[rev-vdW-DF2//r2SCAN+rVV10] amorphous MoO3 with 4.1 OH per nm² (a model of molybdenum's native oxide), carrying the product of O-H* + MoO2Cl2 → O-MoO2Cl* + HCl, H2 adsorbed, in-plane cell area 1.46 nm² (remark: not checked against measurements; one patch of a glass that a learned potential made; the precursor's own reaction is doubtful): molecular E_ads, negative for exothermic adsorption = -0.05 eV
[transition-state theory on rev-vdW-DF2//r2SCAN+rVV10] amorphous SiO2 with 4.1 OH per nm², reaction OH* + PhPO3H2 → C6H6O3P* + H2O (PhPO3H2 = phenylphosphonic acid), 1.45 nm² cell, gas at 10 Pa (remark: not checked against measurements; one patch of a glass that a learned potential made; the slab has a lower form): activation energy from the local Arrhenius slope for gaseous product desorption at 250 °C = 0.53 eV, log10 k_des (k_des in s⁻¹) for the gaseous product at 250 °C = 10.2
[RPBE//r2SCAN+rVV10] bare Mo(110) surface, reaction NH2* → NH* + H* (ligand's decomposition on a metal; following NH3 → NH2* + H), in-plane supercell area 1.12 nm² (remark: not checked against measurements): energy of reaction = -0.74 eV, ΔEr (product at best site found) = -0.81 eV
[DFT-r2SCAN] tetragonal (P42/nmc) ZrO2:Nd with Nd at a cation-site fraction of 18.8% and compensating V_O at an O-site fraction of 4.69%, fully relaxed Zr26Nd6O61 supercell, one special quasi-random structure (remark: not checked against measurements; the tetragonal cell is distorted, and is tetragonal only on average; nearer to cubic than to tetragonal): orientationally averaged ε∞ = 4.89
[DFT-PBEsol] grain-boundary diffusion of N along the (10-11)[1-210] symmetric tilt boundary of hcp Ru (remark: the same calculation in r2SCAN missed its lab check): segregation energy, E_seg, with respect to the most stable bulk site in Ru (negative for attraction) = -0.71 eV
[transition-state theory on ωB97M-V//r2SCAN+rVV10] otherwise H-covered 4H-SiC(000-1) with bilayer steps, reaction SiH2Cl* + H* → SiH2* + HCl(g) (elimination from an adsorbed fragment; the group's Cl leaves with the other site's H, and its Si atom bonds to that site) at two neighbouring atoms of a step's edge (Si-SiH2Cl and Si-H), 2.62 nm² cell (remark: not checked against measurements): log k (base 10, s⁻¹), 1100 °C = 3.0, log k (base 10, s⁻¹), 1350 °C = 4.6, log k (base 10, s⁻¹), 1600 °C = 5.8
[rev-vdW-DF2] cyclo[CCCHCHCHCH] adsorbed on Ir(111): smallest bond length between C of the adsorbate and Ir of the surface = 2.04 Å, largest C-C bond length inside the adsorbate = 1.43 Å
[PBEsol ΔSCF on r2SCAN geometries] rock-salt magnesium monoxide, hydrogen–boron defect pair (H_i–B_Mg), charge +2, atom: O with 1 H at 0.98 Å and 5 Mg at 2.14 to 2.19 Å, 1.0 Å from the defect (remark: such values missed their lab check): O 1s core-level shift relative to the perfect crystal = 2.98 eV